{"compound": "transition state for the gas-phase ligand-exchange reaction HfI4 + TiCl4 → HfClI3 + TiCl3I", "system": "singlet PES, step 1/2", "method": "ωB97X-D3(BJ)", "Hf-I internuclear distance for the bond broken in going from reactants to products [Å]": 2.66, "Hf-I Mayer bond order (bond broken by the reaction)": 1.19, "Ti-Cl internuclear distance for the bond broken in going from reactants to products [Å]": 2.18, "Ti-Cl Mayer bond order (bond broken by the reaction)": 1.05, "r(Hf–Cl) for the bond made in the reaction [Å]": 3.37, "MBO(Hf–Cl) for the bond formed during the reaction": 0.11}
{"compound": "saddle point of the gas-phase HfI4 + (CH3)2NNH2 → Hf(CH3N(CH3)NH)I3 + HI protolysis step", "system": "singlet PES, step 1/2", "method": "ωB97X-D3(BJ)", "Hf-I internuclear distance for the bond broken in going from reactants to products [Å]": 4.27, "Hf-I Mayer bond order (bond broken by the reaction)": 0.12, "H-N internuclear distance for the bond broken in going from reactants to products [Å]": 1.09, "H-N Mayer bond order (bond broken by the reaction)": 0.74, "r(Hf–N) for the bond made in the reaction [Å]": 2.21, "MBO(Hf–N) for the bond formed during the reaction": 1.07}